Calculated properties

Calculations on Cu1 Hf1 Sn1 (P63mc) with r2SCAN yield a D_calc of 10.88 g/cm^3, an energy relative to the most stable decomposition products of -12 meV atom⁻¹, a cohesive energy of 4.80 eV atom⁻¹ and a density of states at the Fermi energy of 0.33 per eV per atom.
Calculations on Fe38 O39 (P-1) with r2SCAN+U yield a D_calc of 5.77 g/cm^3 and an energy relative to the most stable decomposition products of 26 meV atom⁻¹.
Calculations on Co1 Cu2 O4 (Fd-3m) with r2SCAN+U yield a D_calc of 5.91 g/cm^3, an energy relative to the most stable decomposition products of 19 meV atom⁻¹ and a density of states at the Fermi energy of 0.06 per eV per atom.
With r2SCAN, we obtain for yttrium disilicide (YSi2) (Cmmm) a D_calc of 4.12 g/cm^3, an energy relative to the most stable decomposition products of 84 meV atom⁻¹, a cohesive energy of 5.05 eV atom⁻¹ and a density of states at the Fermi energy of 0.29 per eV per atom. In experiments on YSi2 (phase not stated), the density is 4.39 g/cm³.
Calculations on perovskite calcium zirconium sulfide with r2SCAN yield a D_calc of 3.39 g/cm^3, an energy relative to the most stable decomposition products of 29 meV atom⁻¹ and a cohesive energy of 5.36 eV atom⁻¹.
With r2SCAN, we obtain for neodymium orthoarsenate (NdAsO4) (P21/c) a D_calc of 5.89 g/cm^3 and an energy relative to the most stable decomposition products of 8 meV atom⁻¹.
Calculations on Pt12 W1 (Im-3) with r2SCAN yield a D_calc of 20.39 g/cm^3, an energy relative to the most stable decomposition products of 70 meV atom⁻¹, a cohesive energy of 5.93 eV atom⁻¹ and a density of states at the Fermi energy of 1.04 per eV per atom.
With r2SCAN, we obtain for Ir1 Sc3 Zn2 (P-3m1) a D_calc of 7.19 g/cm^3, an energy relative to the most stable decomposition products of -16 meV atom⁻¹, a cohesive energy of 4.38 eV atom⁻¹ and a density of states at the Fermi energy of 0.34 per eV per atom.